First-principles data

gas-phase EI fragmentation pathway GeF$_{4}$(OH$_{2}$) + e⁻ → [GeF$_{4}$]⁺ + H$_{2}$O + 2e⁻
functional: CCSD(T)//ωB97X-D3(BJ)
remark: not checked against measurements
thermochemical threshold at 0 K: 15.32 eV

gas-phase ion-pair formation e⁻ + SiCl3(NMe2) → SiCl3⁻ + NMe2⁺ (rearranged) + e⁻
functional: CCSD(T)//ωB97X-D3(BJ)
remark: not checked against measurements
thermochemical threshold at 0 K: 7.07 eV

dissociative electron attachment to gas-phase TaF$_{4}$(NH$_{2}$) yielding F⁻ and TaF$_{3}$(NH$_{2}$)
functional: CCSD(T)//ωB97X-D3(BJ)
remark: not checked against measurements
thermochemical threshold at 0 K: 2.95 eV

gas-phase ion-pair formation e⁻ + Rh(NMe2) → Rh⁻ + NMe2⁺ (rearranged) + e⁻
functional: ωB97M-V//ωB97X-D3(BJ)
remark: not checked against measurements; an atom's spin-orbit lowering may be too small
thermochemical threshold at 0 K: 7.06 eV

the gas-phase dissociative electron attachment e⁻ + MgCpCl → MgCp⁻ + Cl
functional: B2GP-PLYP-D3(BJ)//ωB97X-D3(BJ)
remark: not checked against measurements
thermochemical threshold at 0 K: 3.91 eV

gas-phase dissociative ionization e⁻ + FeCp(SiH3)(CO)2 → Fe(SiH3)(CO)2⁺ (rearranged) + Cp + 2 e⁻
functional: r2SCAN-D4//ωB97X-D3(BJ)
remark: not checked against measurements; the double hybrid and the other functionals disagree
thermochemical threshold at 0 K: 11.95 eV

gas-phase dissociative ionization e⁻ + InCl2(NMe3) → InCl2⁺ + NMe3 + 2 e⁻
functional: CCSD(T)//ωB97X-D3(BJ)
remark: not checked against measurements
thermochemical threshold at 0 K: 9.34 eV

gas-phase dissociative ionization e⁻ + V(NtBu)H3 → V(NtBu)H2 + H⁺ + 2 e⁻
functional: r2SCAN-D4//ωB97X-D3(BJ)
remark: not checked against measurements
thermochemical threshold at 0 K: 16.02 eV

gas-phase dissociative electron attachment e⁻ + TeMe(OtBu) → TeMe⁻ + OtBu
functional: CCSD(T)//ωB97X-D3(BJ)
remark: not checked against measurements
thermochemical threshold at 0 K: 0.63 eV

electron-induced heterolytic dissociation SnF$_{4}$(C$_{2}$H$_{4}$) → SnF$_{4}$⁻ + C$_{2}$H$_{4}$⁺ in the gas phase
functional: CCSD(T)//ωB97X-D3(BJ)
remark: not checked against measurements
thermochemical threshold at 0 K: 8.44 eV

gas-phase dissociative electron attachment e⁻ + Hf(iPr)(NMe2)3 → Hf(iPr)(NMe2)2⁻ + NMe2
functional: ωB97M-V//ωB97X-D3(BJ)
remark: not checked against measurements
thermochemical threshold at 0 K: 4.12 eV

gas-phase ion-pair formation e⁻ + Zr(NMe2)(OH)2 → Zr(OH)2⁻ + NMe2⁺ (rearranged) + e⁻
functional: PBE0-D3(BJ)//ωB97X-D3(BJ)
remark: not checked against measurements
thermochemical threshold at 0 K: 9.36 eV